DFT results

With r2SCAN meta-GGA, we obtain for Ir substituting for Al at the Σ3 (112)[11̄0] symmetric tilt grain boundary in IrAl with the CsCl structure (substituting on the most compressed Al site, one antisite atom per 0.88 nm²) (remark: not checked against measurements) a solute binding energy relative to a substitutional site in bulk IrAl, negative if bound of -0.35 eV.
Calculations on Si substituting for Ir at the metastable form of the coincidence interface of IrAl(110) with O-terminated α-quartz SiO2(0001) (A = 1.27 nm² per solute, coincidence lattice of 10:6 surface meshes, azimuthal rotation 0°, SiO₂ strained by 1.4% and -0.6%) with r2SCAN meta-GGA (remark: not checked against measurements; an idealized interface, with no sites tried inside the SiO2; the partner has distorted; the clean interface may be only metastable; the host has moments that may be an artifact) yield an impurity segregation energy at the most favourable site with respect to a substitutional lattice site in bulk IrAl (negative = exothermic) of -6.20 eV.